compound; symmetry; system; theory; remark; result
L12 PdCu3; -; (110)-oriented single crystal, current in the (110) plane at 90° to [001], completely diffuse boundary scattering at the surfaces; r2SCAN + a Boltzmann size-effect model; "not checked against measurements; its bulk resistivity comes from a calculation that missed its lab check"; "square-wire resistivity at 295 K (5 nm wide) 17.8 μΩ cm; square-wire resistivity at 295 K (10 nm wide) 10.5 μΩ cm; square-wire resistivity at 295 K (20 nm wide) 6.68 μΩ cm"
LuPd2Si2; I4/mmm, #139; J ∥ [010] on (100), single crystal, Fuchs-Sondheimer-type diffuse surfaces with p = 0; r2SCAN + a Boltzmann size-effect model; "not checked against measurements; its bulk resistivity comes from a calculation that missed its lab check"; "square-wire resistivity at 295 K (5 nm wide) 57.0 μΩ cm; square-wire resistivity at 295 K (10 nm wide) 39.1 μΩ cm; square-wire resistivity at 295 K (20 nm wide) 30.3 μΩ cm"
C15 MgCu2; -; single-crystalline, specularity parameter p = 0, average over crystal orientations; r2SCAN + a Boltzmann size-effect model; "not checked against measurements; its bulk resistivity comes from a calculation that missed its lab check"; "square-wire resistivity at 295 K (5 nm wide) 20.5 μΩ cm; square-wire resistivity at 295 K (10 nm wide) 12.5 μΩ cm; square-wire resistivity at 295 K (20 nm wide) 8.45 μΩ cm; square-wire resistivity at 295 K (50 nm wide) 5.97 μΩ cm"
YRu2Si2; I4/mmm; averaged over orientations, single crystal with fully diffuse surfaces; r2SCAN + a Boltzmann size-effect model; "not checked against measurements; its bulk resistivity comes from a calculation that missed its lab check"; "square-wire resistivity at 295 K (5 nm wide) 43.5 μΩ cm; square-wire resistivity at 295 K (10 nm wide) 29.5 μΩ cm; square-wire resistivity at 295 K (20 nm wide) 22.4 μΩ cm; square-wire resistivity at 295 K (50 nm wide) 18.4 μΩ cm"
CuS2 (copper disulphide); Pnnm, #58; (101)-oriented single crystal, current in the (101) plane at 90° to [010], completely diffuse boundary scattering at the surfaces; r2SCAN + a Boltzmann size-effect model; "not checked against measurements; its bulk resistivity comes from a calculation that missed its lab check"; "square-wire resistivity at 295 K (5 nm wide) 36.7 μΩ cm; square-wire resistivity at 295 K (10 nm wide) 27.9 μΩ cm; square-wire resistivity at 295 K (20 nm wide) 23.6 μΩ cm"
MoPt; Pmma, #51; J ∥ [100] on (010), single crystal, Fuchs-Sondheimer-type diffuse surfaces with p = 0; r2SCAN + a Boltzmann size-effect model; "not checked against measurements; its bulk resistivity comes from a calculation that missed its lab check"; "square-wire resistivity at 295 K (5 nm wide) 26.8 μΩ cm; square-wire resistivity at 295 K (10 nm wide) 21.5 μΩ cm; square-wire resistivity at 295 K (20 nm wide) 18.7 μΩ cm"
L12 ZrIr3; Pm-3m, #221; single-crystalline, specularity parameter p = 0, average over crystal orientations; RPBE + a Boltzmann size-effect model; "not checked against measurements; its bulk resistivity comes from a calculation that missed its lab check"; "square-wire resistivity at 295 K (5 nm wide) 28.1 μΩ cm; square-wire resistivity at 295 K (10 nm wide) 19.7 μΩ cm; square-wire resistivity at 295 K (20 nm wide) 15.3 μΩ cm; square-wire resistivity at 295 K (50 nm wide) 12.7 μΩ cm"
CaZn2Al2; I4/mmm, #139; (100)-oriented single crystal, current in the (100) plane at 90° to [010], completely diffuse boundary scattering at the surfaces; r2SCAN + a Boltzmann size-effect model; "not checked against measurements; its bulk resistivity comes from a calculation that missed its lab check"; "square-wire resistivity at 295 K (5 nm wide) 26.1 μΩ cm; square-wire resistivity at 295 K (10 nm wide) 18.8 μΩ cm; square-wire resistivity at 295 K (20 nm wide) 14.7 μΩ cm"